Relaxed structures from a DFT study of interstitial C near the interface of Al2O3 on 4H-SiC(0001)

They can include metastable forms and reference structures, such as a clean host or a free molecule. Learned potentials proposed many of the starting structures, and made any amorphous part.

A periodic cell (Al100C151H8O162Si150, charge +2), relaxed in HSE06:
571
Lattice="10.6706 11.0892 0 -11.5242 11.0892 0 0.2194 0.2714 24.2736" pbc="T T T"
C -3.353 11.882 0.118
C 7.741 11.878 0.137
C -0.781 3.073 0.225
C -3.791 3.74 0.225
C -4.619 6.649 0.233
C 0.432 8.204 0.203
C -2.422 8.909 0.244
C -5.517 9.621 0.184
C 5.578 9.621 0.191
C -1.209 14.165 0.232
C -4.221 14.828 0.221
C -7.252 15.522 0.184
C 3.847 15.519 0.186
C -5.048 17.738 0.234
C 0.001 19.29 0.219
C 0.048 0.08 0.299
C -7.675 7.505 0.276
C 3.42 7.508 0.274
C -8.517 10.47 0.28
C 2.58 10.472 0.279
C -0.376 11.177 0.286
C -6.36 12.6 0.32
C 4.739 12.6 0.326
C -2.855 19.993 0.263
C 2.207 2.329 0.375
C 1.281 5.228 0.369
C -1.646 5.972 0.43
C 1.779 13.419 0.376
C 0.855 16.316 0.374
C -2.073 17.06 0.436
Si -2.499 2.513 0.802
Si -6.366 6.184 0.773
Si 4.729 6.184 0.772
Si -4.209 8.395 0.792
Si 6.886 8.393 0.801
Si -5.047 11.349 0.804
Si 6.049 11.347 0.815
Si -2.927 13.603 0.797
Si -5.927 14.351 0.849
Si 0.45 1.831 0.887
Si -3.374 5.442 0.912
Si 1.695 7.007 0.866
Si -7.184 9.2 0.904
Si 3.912 9.201 0.906
Si -10.232 9.891 0.895
Si 0.865 9.894 0.885
Si -2.104 10.676 0.852
Si 8.992 10.672 0.867
Si 0.024 12.924 0.888
Si 5.173 14.352 0.853
Si -3.802 16.53 0.91
Si 1.269 18.096 0.872
Si 2.625 4.047 1.006
Si -1.191 7.694 0.983
Si -8.043 12.153 0.99
Si 3.055 12.155 0.991
Si 2.201 15.137 1.009
Si -1.619 18.781 0.998
Si -0.401 4.732 1.056
Si -0.827 15.823 1.063
C -2.507 2.513 2.732
C -6.37 6.218 2.71
C 4.725 6.218 2.708
C -4.198 8.433 2.713
C 6.896 8.432 2.72
C -5.064 11.38 2.724
C 6.031 11.378 2.734
C -2.934 13.604 2.728
C 0.48 1.796 2.781
C -3.375 5.464 2.796
C 1.739 6.96 2.772
C -1.226 7.701 2.839
C -7.216 9.197 2.778
C 3.879 9.198 2.78
C -10.193 9.918 2.784
C 0.904 9.92 2.776
C -2.083 10.663 2.752
C 9.011 10.66 2.764
C -8.062 12.14 2.832
C 3.035 12.141 2.835
C 0.056 12.887 2.783
C -5.932 14.351 2.752
C 5.166 14.351 2.759
C -3.801 16.553 2.794
C 1.315 18.05 2.779
C 2.606 4.018 2.85
C -0.391 4.733 2.886
C 2.182 15.108 2.855
C -0.815 15.825 2.892
C -1.652 18.789 2.851
Si -1.238 1.295 3.397
Si -2.111 4.226 3.434
Si -5.09 4.989 3.391
Si 3.036 5.752 3.412
Si -2.946 7.198 3.405
Si -5.92 7.942 3.355
Si 5.176 7.94 3.356
Si -8.919 8.685 3.412
Si 2.175 8.683 3.406
Si -0.809 9.434 3.413
Si -3.789 10.157 3.373
Si 7.305 10.155 3.382
Si -6.762 10.904 3.411
Si 4.333 10.904 3.415
Si -9.778 11.64 3.42
Si 1.318 11.641 3.419
Si -1.664 12.386 3.392
Si -4.642 13.11 3.363
Si 6.456 13.109 3.369
Si -7.621 13.871 3.434
Si 3.476 13.872 3.439
Si -2.538 15.317 3.433
Si -5.516 16.078 3.385
Si 2.611 16.844 3.417
Si -3.373 18.286 3.409
Si -1.235 20.524 3.423
Si 0.9 3.503 3.46
Si 0.048 6.471 3.455
Si 0.474 14.594 3.463
Si -0.375 17.563 3.464
C 0.9 3.502 5.335
C -2.103 4.235 5.32
C 3.033 5.736 5.306
C 0.043 6.463 5.331
C -2.949 7.205 5.298
C -5.929 7.945 5.266
C 5.167 7.94 5.266
C 2.175 8.679 5.3
C -0.809 9.432 5.302
C -3.795 10.158 5.275
C 7.296 10.157 5.286
C -6.779 10.901 5.298
C 4.313 10.9 5.306
C -9.775 11.64 5.308
C 1.322 11.638 5.311
C -1.663 12.385 5.295
C 9.432 12.383 5.299
C -4.651 13.113 5.271
C 6.444 13.111 5.28
C -7.631 13.861 5.315
C 3.464 13.861 5.325
C 0.476 14.594 5.34
C -2.526 15.329 5.319
C -5.512 16.078 5.283
C 5.582 16.079 5.292
C 2.608 16.83 5.311
C -0.378 17.558 5.34
C -3.375 18.293 5.301
C 1.753 19.773 5.306
C -1.237 20.524 5.312
Si 0.469 1.777 5.936
Si 2.61 4.004 5.93
Si -0.39 4.733 5.939
Si -3.379 5.48 5.918
Si 4.743 6.22 5.912
Si 1.748 6.955 5.933
Si -1.241 7.703 5.921
Si -4.228 8.439 5.91
Si 6.868 8.433 5.912
Si -7.207 9.176 5.917
Si 3.886 9.168 5.908
Si 0.897 9.909 5.923
Si -2.094 10.659 5.912
Si 8.999 10.659 5.921
Si -5.073 11.389 5.906
Si 6.019 11.389 5.915
Si -8.064 12.132 5.92
Si 3.03 12.133 5.925
Si 0.042 12.868 5.934
Si -2.955 13.607 5.92
Si 8.142 13.602 5.927
Si -5.92 14.353 5.912
Si 5.177 14.352 5.919
Si 2.184 15.102 5.934
Si -0.814 15.83 5.942
Si -3.805 16.569 5.92
Si 4.315 17.319 5.919
Si 1.329 18.054 5.944
Si -1.668 18.796 5.928
Si 0.472 21.004 5.93
C 0.469 1.775 7.821
C 2.608 3.998 7.816
C -0.393 4.73 7.824
C -3.371 5.486 7.801
C 4.744 6.214 7.801
C 1.74 6.943 7.817
C -1.241 7.705 7.803
C -4.234 8.44 7.8
C 6.862 8.431 7.801
C -7.215 9.179 7.815
C 3.877 9.163 7.805
C 0.898 9.899 7.813
C -2.095 10.66 7.802
C 8.989 10.66 7.812
C -5.084 11.385 7.793
C 5.999 11.384 7.812
C -8.067 12.133 7.804
C 3.02 12.133 7.825
C 0.045 12.868 7.825
C -2.961 13.608 7.809
C 8.132 13.6 7.821
C -5.918 14.355 7.801
C 5.176 14.354 7.815
C 2.183 15.104 7.824
C -0.813 15.83 7.826
C -3.796 16.575 7.805
C 4.316 17.321 7.811
C 1.325 18.048 7.83
C -1.67 18.799 7.808
C 0.471 20.997 7.816
Si -0.827 2.997 8.436
Si 1.318 5.214 8.446
Si -1.667 5.984 8.435
Si -4.642 6.715 8.442
Si 3.449 7.427 8.419
Si 0.463 8.174 8.448
Si -2.529 8.931 8.427
Si 8.565 8.931 8.438
Si 5.585 9.648 8.436
Si -8.496 10.416 8.445
Si 2.597 10.395 8.427
Si -0.38 11.13 8.43
Si -3.392 11.88 8.426
Si 7.695 11.875 8.448
Si -6.355 12.628 8.415
Si 4.733 12.63 8.427
Si -9.342 13.362 8.44
Si 1.749 13.388 8.437
Si -1.255 14.098 8.424
Si -4.221 14.867 8.448
Si 6.883 14.867 8.448
Si -7.205 15.577 8.428
Si 3.9 15.596 8.426
Si -2.094 17.08 8.442
Si -5.074 17.794 8.446
Si 0.036 19.274 8.45
Si -0.815 22.223 8.432
Si -5.509 9.666 8.453
Si 0.893 16.328 8.456
Si 3.031 18.548 8.452
C -0.849 2.981 10.321
C 1.313 5.189 10.35
C -1.65 6.001 10.31
C -4.63 6.713 10.326
C 3.43 7.403 10.302
C -2.533 8.937 10.305
C 8.552 8.938 10.322
C 5.562 9.627 10.339
C 2.599 10.395 10.349
C -0.369 11.118 10.325
C -3.413 11.873 10.322
C -6.356 12.64 10.287
C 4.71 12.644 10.344
C -1.27 14.088 10.302
C -7.207 15.565 10.325
C 3.913 15.596 10.317
C -2.076 17.098 10.318
C -5.071 17.786 10.338
C 0.04 19.268 10.348
C -0.822 22.211 10.314
C 0.473 8.162 10.358
C -5.521 9.662 10.364
C -8.502 10.431 10.35
C 7.644 11.863 10.36
C -9.341 13.366 10.351
C 1.752 13.412 10.372
C -4.212 14.889 10.367
C 6.89 14.888 10.364
C 0.891 16.32 10.366
C 3.021 18.545 10.356
Si 2.996 12.136 10.841
Si 0.458 1.761 10.896
Si 2.616 3.993 10.938
Si -0.421 4.722 10.929
Si 4.748 6.202 10.923
Si 1.736 6.894 10.944
Si 3.864 9.098 10.884
Si -2.115 10.653 10.878
Si 8.977 10.657 10.908
Si -8.045 12.158 10.946
Si 0.017 12.868 10.877
Si -2.983 13.593 10.88
Si 8.106 13.588 10.908
Si -5.911 14.35 10.913
Si 5.196 14.379 10.904
Si 2.218 15.169 10.948
Si -0.845 15.824 10.934
Si 4.343 17.332 10.928
Si 0.463 20.988 10.946
Si -3.319 5.549 11.024
Si -1.257 7.72 10.95
Si -4.233 8.428 10.985
Si 6.861 8.409 10.989
Si -7.232 9.183 10.957
Si 0.897 9.874 10.97
Si 5.918 11.343 10.971
Si -5.129 11.39 10.97
Si -3.745 16.63 11.028
Si 1.313 18.04 10.967
Si -1.68 18.821 10.964
H 0.026 12.825 12.35
H 0.479 1.714 12.373
H 4.702 6.193 12.413
H 4.344 17.309 12.419
O -0.507 4.692 12.514
O -2.054 10.709 12.519
O 9.059 10.75 12.543
O -3.096 13.519 12.544
O -0.951 15.735 12.519
O 2.779 4.001 12.623
O 1.829 6.83 12.61
O -1.372 7.902 12.61
O -4.202 8.285 12.584
O 6.869 8.307 12.604
O 3.775 8.995 12.552
O -7.362 9.293 12.61
O 0.939 9.692 12.637
O 5.549 11.298 12.588
O -5.343 11.463 12.605
O 2.671 12.015 12.64
O -7.896 12.257 12.623
O 7.988 13.528 12.573
O -5.919 14.276 12.586
O 5.24 14.336 12.587
O 2.47 15.382 12.612
O 1.389 18.029 12.64
O -1.799 19.009 12.62
O 0.443 20.81 12.592
O -3.107 5.713 12.658
O -3.523 16.803 12.66
Al 4.537 10.248 13.548
Al -6.852 10.866 13.485
C 2.495 12.901 13.545
Al -7.507 13.968 13.542
Al -3.033 7.408 13.555
Al 2.092 8.357 13.633
Al -1.062 9.423 13.647
Al -2.205 15.186 13.624
Al -3.419 18.533 13.553
Al -1.688 4.166 13.682
Al -1.997 12.111 13.719
Al 9.138 12.173 13.728
Al -4.635 13.425 13.727
Al 3.81 14.445 13.668
Al 1.588 19.675 13.666
Al -1.385 20.565 13.693
Al 6.545 13.548 13.838
Al 2.565 5.353 13.94
Al 2.115 16.695 13.895
O -0.774 2.654 14.139
O -1.211 13.675 14.083
O -0.668 11.075 14.389
O 10.448 11.156 14.42
O 1.568 12.601 14.435
O -3.295 3.836 14.621
O -2.449 8.895 14.615
O 2.875 9.981 14.554
O -8.38 10.18 14.605
O -3.572 12.105 14.592
O 7.525 12.135 14.59
O -6.395 13.001 14.618
O -3.79 14.848 14.566
O -2.855 20.021 14.62
O 3.947 4.356 14.73
O 2.894 7.021 14.718
Al 1.009 10.629 14.723
O 4.847 13.271 14.716
O 2.439 18.292 14.732
O 0.517 8.818 14.789
O 3.584 15.767 14.816
O 0.044 19.948 14.784
Al -10.037 11.044 14.896
O -9.509 12.754 14.884
O 0.892 15.63 14.924
O 1.274 4.53 14.973
Al 0.214 13.957 14.984
Al 0.702 2.786 15.071
O -1.289 5.292 15.059
O -5.944 10.459 15.137
O -1.716 16.218 15.062
O 5.313 10.298 15.166
O -3.836 17.89 15.235
O -3.483 6.823 15.25
Al -3.561 16.197 15.732
Al -3.078 5.183 15.761
Al -4.415 11.176 15.778
Al 6.773 11.18 15.816
Al 0.176 5.485 16.006
Al -0.26 16.577 15.976
Al -7.279 9.63 16.066
Al 3.9 9.589 16.123
Al -2.958 8.387 16.238
Al -6.776 12.465 16.247
Al -3.349 19.467 16.234
Al 4.417 12.58 16.276
Al -7.055 15.47 16.415
Al 2.869 7.149 16.482
O 0.673 10.731 16.54
Al 4.062 15.587 16.51
Al 2.411 18.292 16.498
O -0.142 2.406 16.649
O 1.008 6.901 16.611
O -0.436 13.483 16.573
O 0.546 18 16.579
Al -0.05 19.736 16.612
Al 0.396 8.599 16.667
O -10.525 10.702 16.651
O -5.259 15.454 16.748
O -6.571 8.021 16.842
O 4.557 7.982 16.841
O 2.354 8.894 16.839
O 5.839 15.489 16.823
O -8.794 8.909 16.858
O -3.726 10.016 16.897
O 7.435 10.028 16.937
O 3.534 11.176 16.904
O -5.112 12.473 16.881
O 6.048 12.485 16.921
O -7.617 11.13 17.035
O -1.381 8.465 17.142
O -7.45 13.864 17.141
O 3.615 13.922 17.133
O -1.803 19.539 17.162
O -2.152 5.098 17.336
O 3.28 5.528 17.263
O -2.6 16.162 17.319
O 2.829 16.679 17.318
Al -0.129 12.045 17.549
Al 0.239 0.977 17.611
O -0.038 15.797 17.62
O 0.394 4.714 17.659
O -3.803 7.456 17.723
Al -4.642 14.02 17.698
Al -1.447 14.671 17.727
O -4.215 18.532 17.708
Al -1.014 3.586 17.789
Al 1.993 10.488 17.788
Al 6.473 14.065 17.754
Al -9.173 10.463 17.868
O -2.938 13.702 18.028
O 8.143 13.758 18.149
Al -5.47 7.792 18.224
Al 5.658 7.78 18.231
O 1.49 12.198 18.334
Al 1.929 5.163 18.442
Al -2.442 6.506 18.38
O -9.659 12.207 18.395
Al -2.861 17.57 18.366
O -1.371 11.214 18.509
Al 1.464 16.276 18.452
O 0.6 9.074 18.582
O 9.658 11.233 18.568
Al -8.216 13.204 18.588
Al 2.884 13.24 18.609
O 0.161 20.156 18.634
Al -3.976 10.315 18.68
Al 7.164 10.324 18.711
O -5.548 9.491 18.901
O 5.57 9.498 18.877
Al -1.182 9.108 18.983
Al -1.612 20.155 19.003
O -0.408 2.594 19.235
O 2.419 3.559 19.227
O -0.831 13.678 19.169
O 1.962 14.659 19.227
O 2.741 10.002 19.279
O -1.264 7.269 19.432
O -8.403 10.014 19.363
Al -2.337 12.53 19.362
Al 8.746 12.558 19.434
O -5.33 14.554 19.355
O 5.744 14.563 19.389
O -1.689 18.325 19.433
O -5.733 6.469 19.53
O 5.373 6.469 19.529
O -4.105 11.914 19.507
O -6.895 12.28 19.489
O 4.205 12.284 19.462
O -2.891 9.326 19.606
O 8.203 9.29 19.634
O 6.967 11.914 19.565
O 1.727 6.451 19.683
Al -6.788 10.468 19.692
Al 4.336 10.467 19.69
O 1.262 17.535 19.706
O -2.954 5.531 19.771
Al 1.812 8.445 19.816
O -3.38 16.605 19.765
Al 1.36 19.524 19.854
Al -4.61 5.138 19.969
Al -5.036 16.214 19.956
Al 1.051 2.837 20.137
Al 0.591 13.94 20.134
Al 5.501 13.148 20.482
Al -5.611 13.168 20.472
O -7.704 8.142 20.607
O 3.406 8.163 20.601
Al -1.655 6.308 20.936
O -0.877 9.714 20.945
Al -2.091 17.383 20.939
O 1.106 12.46 21.035
O -1.309 20.793 20.973
Al -6.671 6.902 21.086
Al 4.429 6.908 21.076
O -9.99 12.456 21.068
O 0.688 4.189 21.191
O -1.888 12.262 21.176
O 9.204 12.264 21.224
O 0.235 15.277 21.197
Al 1.512 5.823 21.434
Al -2.57 9.2 21.409
Al 8.526 9.188 21.433
O 4.519 10.344 21.449
O 1.383 9.112 21.498
O -6.583 10.334 21.453
Al -0.359 11.361 21.496
Al 10.737 11.356 21.512
Al 1.072 16.91 21.45
O 0.949 20.172 21.538
O 3.425 5.487 21.612
O 3.991 13.641 21.609
O -7.1 13.659 21.612
O 2.994 16.564 21.614
O -0.058 6.858 21.733
O -2.809 7.414 21.716
O -3.242 18.489 21.721
O -4.637 5.159 21.796
O -4.314 13.433 21.786
O 6.787 13.437 21.806
O -5.074 16.24 21.787
O -0.504 17.935 21.754
O -5.36 7.887 21.864
O 5.734 7.888 21.867
O -1.841 4.707 22.019
O -3.822 10.374 21.958
O 7.275 10.368 21.976
O -2.28 15.787 22.023
Al -8.064 9.332 22.058
Al 3.034 9.338 22.055
Al -8.525 12.532 22.149
Al 2.558 12.532 22.146
Al -3.251 12.043 22.37
Al 7.84 12.038 22.4
Al -3.429 3.968 22.535
Al 0.009 8.537 22.524
Al -5.334 9.607 22.495
Al 5.761 9.605 22.503
Al -3.867 15.051 22.531
Al -0.431 19.62 22.547
Al -4.202 6.798 22.581
Al -7.585 15.166 22.63
Al 3.512 15.157 22.631
Al -4.637 17.878 22.581
Al -0.251 4.215 22.741
Al -0.692 15.311 22.753
O -7.568 8.039 23.135
O 3.524 8.048 23.133
O -1.726 9.163 23.119
O -8.337 10.96 23.055
O 2.76 10.961 23.051
O -0.032 11.46 23.146
O -2.166 20.231 23.14
O 2.615 2.818 23.194
O 1.228 5.262 23.228
O -11.139 11.419 23.162
O 2.183 13.906 23.194
O 0.801 16.346 23.235
H -6.166 12.867 23.5
H 4.934 12.865 23.506
H -1.379 6.286 23.616
H -1.8 17.382 23.622
